Computed values

Calculations on a shorted capacitor of polar (Pca21) HfO2 (001) between O-ended IrO2(100) electrodes (8 cation planes thick, rutile IrO2 strained to fit the film, abrupt single-domain model, polarization counted from cubic fluorite, polarized from bottom to top, with one O moved from the film's outermost layer into the electrode at the bottom interface, one per 79 Å², neutral cell, planes counted from the interface that the polarization points away from) with r2SCAN+rVV10 (remark: not checked against measurements; the electrode is strained by up to 5.1%; the film became distorted at an interface) yield an average Bader charge of the cations in cation plane 7 of 2.65 e and an average Bader charge of the cations in cation plane 8 of 2.62 e. With r2SCAN+rVV10, we obtain for a shorted capacitor of wurtzite Al0.67Sc0.33N (0001) between Co(0001) electrodes (8 cation planes thick, ordered alloy with zigzag chains of the rarer cation, hcp Co strained to fit the film, abrupt single-domain model, planes counted from the interface that the polarization points away from) (remark: not checked against measurements; an electrode reconstructed) an average Bader charge of the cations in cation plane 7 of 2.23 e and an average Bader charge of the cations in cation plane 8 of 2.13 e. Calculations on a shorted capacitor of polar (Pca21) Hf0.5Zr0.5O2 (001) between W(110) electrodes (8 cation planes thick, ordered alloy, bcc W strained to fit the film, abrupt single-domain model, polarization counted from cubic fluorite, with Ru in place of the metal of the electrode's first plane at its top interface, polarized away from the top interface, planes counted from the interface that the polarization points away from) with r2SCAN+rVV10 (remark: not checked against measurements) yield an average Bader charge of the cations in cation plane 7 of 2.66 e and an average Bader charge of the cations in cation plane 8 of 2.30 e. Calculations on a shorted capacitor of polar (Pca21) Hf0.5Zr0.5O2 (001) between RuAl(110) electrodes (8 cation planes thick, ordered alloy, CsCl-type RuAl strained to fit the film, abrupt single-domain model, polarization counted from cubic fluorite, with 1/2 N added for each outermost cation at its top interface, polarized away from the top interface, planes counted from the interface that the polarization points away from) with r2SCAN+rVV10 (remark: not checked against measurements) yield an average Bader charge of the cations in cation plane 7 of 2.66 e and an average Bader charge of the cations in cation plane 8 of 2.34 e. With r2SCAN+rVV10, we obtain for a shorted capacitor of tetragonal (P4mm) PbTiO3 (001) between Fe(001) electrodes (17 cation planes thick, ending in TiO2, bcc Fe strained to fit the film, abrupt single-domain model, planes counted from the interface that the polarization points away from) (remark: not checked against measurements) an average Bader charge of the cations in cation plane 7 of 2.29 e, an average Bader charge of the cations in cation plane 8 of 1.43 e, an average Bader charge of the cations in cation plane 9 of 2.29 e, an average Bader charge of the cations in cation plane 10 of 1.43 e, an average Bader charge of the cations in cation plane 11 of 2.29 e and an average Bader charge of the cations in cation plane 12 of 1.43 e. With r2SCAN+rVV10, we obtain for a shorted capacitor of polar (Pca21) Hf0.5Zr0.5O2 (001) between Zr(0001) electrodes (8 cation planes thick, ordered alloy, hcp Zr strained to fit the film, abrupt single-domain model, polarization counted from cubic fluorite, polarized from bottom to top, with one O moved from the film's outermost layer into the electrode at the top interface, one per 79 Å², neutral cell, planes counted from the interface that the polarization points away from) (remark: not checked against measurements; the electrode is strained by up to 6.6%; an electrode reconstructed) an average Bader charge of the cations in cation plane 7 of 2.65 e and an average Bader charge of the cations in cation plane 8 of 1.89 e. Calculations on a shorted capacitor of wurtzite Al0.67Sc0.33N (0001) between Nb(111) electrodes (8 cation planes thick, ordered alloy with zigzag chains of the rarer cation, bcc Nb strained to fit the film, abrupt single-domain model, planes counted from the interface that the polarization points away from) with r2SCAN+rVV10 (remark: not checked against measurements; the electrode is strained by up to 5.3%) yield an average Bader charge of the cations in cation plane 7 of 2.22 e and an average Bader charge of the cations in cation plane 8 of 1.89 e. Calculations on a shorted capacitor of polar (Pca21) ZrO2 (001) between Mo(110) electrodes (8 cation planes thick, bcc Mo strained to fit the film, abrupt single-domain model, polarization counted from cubic fluorite, with 1/2 N added for each outermost cation at its top interface, polarized toward the top interface, planes counted from the interface that the polarization points away from) with r2SCAN+rVV10 (remark: not checked against measurements) yield an average Bader charge of the cations in cation plane 7 of 2.67 e and an average Bader charge of the cations in cation plane 8 of 2.43 e. With r2SCAN+rVV10, we obtain for a T-phase (P4mm) PbTiO3 (001) layer between two grounded Rh (001) contacts (16 cation planes, lower termination TiO2, upper termination PbO, face-centered cubic Rh epitaxially strained to the film, no intermixing, single domain, P away from the lower interface, planes counted from the lower interface, from which P points away) (remark: not checked against measurements) an average Bader charge of the cations in cation plane 7 of 2.29 e, an average Bader charge of the cations in cation plane 8 of 1.43 e, an average Bader charge of the cations in cation plane 9 of 2.29 e, an average Bader charge of the cations in cation plane 10 of 1.43 e, an average Bader charge of the cations in cation plane 11 of 2.29 e and an average Bader charge of the cations in cation plane 12 of 1.43 e. With r2SCAN+rVV10, we obtain for an IrAl(110)/FE-HfO2(001) (Pca2_1)/IrAl(110) junction at zero bias (short circuit) (8 cation planes thick, CsCl-type IrAl strained to fit the film, abrupt single-domain model, polarization counted from cubic fluorite, polarized from bottom to top, with one O moved from the film's outermost layer into the electrode at the bottom interface, one per 79 Å², neutral cell, planes counted from the interface that the polarization points away from) (remark: not checked against measurements) an average Bader charge of the cations in cation plane 7 of 2.65 e and an average Bader charge of the cations in cation plane 8 of 2.43 e. Calculations on a shorted capacitor of tetragonal (P4mm) BaTiO3 (001) between Pt(001) electrodes (17 cation planes thick, ending in TiO2, fcc Pt strained to fit the film, abrupt single-domain model, with Hf in place of all the outermost cations at its top interface, polarized toward the top interface, planes counted from the interface that the polarization points away from) with r2SCAN+rVV10 (remark: not checked against measurements) yield an average Bader charge of the cations in cation plane 7 of 2.28 e, an average Bader charge of the cations in cation plane 8 of 1.56 e, an average Bader charge of the cations in cation plane 9 of 2.29 e, an average Bader charge of the cations in cation plane 10 of 1.56 e, an average Bader charge of the cations in cation plane 11 of 2.29 e and an average Bader charge of the cations in cation plane 12 of 1.56 e. With r2SCAN+rVV10, we obtain for a shorted capacitor of wurtzite AlN (0001) between Ru(0001) electrodes (8 cation planes thick, hcp Ru strained to fit the film, abrupt single-domain model, with 1/3 H added for each outermost cation at its top interface, polarized away from the top interface, planes counted from the interface that the polarization points away from) (remark: not checked against measurements) an average Bader charge of the cations in cation plane 7 of 2.40 e and an average Bader charge of the cations in cation plane 8 of 2.28 e.